Simulation summary

With DFT-PBE, we obtain for BFeZr (P4/nmm) a ρ_calc of 6.91 g/cc, an energy above the lowest-energy combination of other phases of 155 meV per atom, an atomization energy per atom of 6.29 eV per atom and an electronic DOS g(E_F) of 0.74 per eV per atom.
With PBEsol+DMFT at 1200 K with a fixed double counting, paramagnetic, we obtain for CoFeGeRu (F-43m) (double counting: fixed, kelvin: 1200) a paramagnetic DMFT band gap of 0.0 eV, a largest screened local moment along one axis from paramagnetic DMFT of 2.6 μB and a largest instantaneous local magnetic moment along one axis from DMFT of 2.83 μB.
Calculations on C6H2O2Cl4 (P21/c) with r2SCAN+D4 yield a calculated direct gap E_g^dir of 3.52 eV.
Calculations on CoLa8O (P-3m1) with DFT-r2SCAN yield a V/N of 32.4 Å3/atom.
With DFT-r2SCAN, we obtain for Ba2InLaO5 (Ima2) a V/N of 19.1 Å3/atom.
Calculations on BiZnO2I (P4mm) with G0W0@r2SCAN (with r2SCAN's spin-orbit coupling added) yield a calculated smallest direct gap from G0W0 with spin-orbit coupling of 3.26 eV and a calculated G0W0+SOC direct–fundamental gap difference of 0.24 eV.
Calculations on LiMn2NS (P4/mmm) with DFT-r2SCAN yield a formation energy per atom of -0.80 eV per atom.
Calculations on SiTa4Te4 (Ibam) with r2SCAN+rVV10 yield a ρ_calc of 8.86 g/cc, an energy above the lowest-energy combination of other phases of -75 meV per atom, an atomization energy per atom of 5.93 eV per atom and an electronic DOS g(E_F) of 0.09 per eV per atom.
Calculations on ScVRe (Imma) (no spin) with DFT-r2SCAN yield a shear modulus G of 49 GPa and an elastic modulus of 134 GPa.
Measurements on Ga2HgTe4 (I-4) find a density of 6.42 g/cm³ (direct experimental density, not x-ray). With r2SCAN+rVV10, we obtain for Ga2HgTe4 (Cmce) a ρ_calc of 6.14 g/cc and an atomization energy per atom of 2.70 eV per atom.
Calculations on CoCs2F6Pd (R-3m) with r2SCAN+U yield a V/N of 17.0 Å3/atom.
Calculations on BaFeO6Te (C2) with r2SCAN+U (remark: the magnetic order is undecided) yield a largest atom-resolved magnetic moment of 3.41 μB, a saturation magnetization of 0.35 T and a lowest energy among non-FM spin configurations, referenced to FM of 0.0 meV per magnetic atom.
With DFT-HSE06, we obtain for CaGeP2 (I-42d) a magnetic moment per atom of 0.00 μB per atom.
With DFT-r2SCAN, we obtain for HfFeSb (Pnma) a formation energy per atom of -0.30 eV per atom.
With DFT-PBE, we obtain for Na3GdCl6 (R-3) a largest atom-resolved magnetic moment of 6.89 μB, a saturation magnetization of 0.29 T and a lowest energy among non-FM spin configurations, referenced to FM of 0.0 meV per magnetic atom.
With DFT-r2SCAN, we obtain for BaMn2P2 (P-3m1) a magnetic moment per atom of 0.00 μB per atom.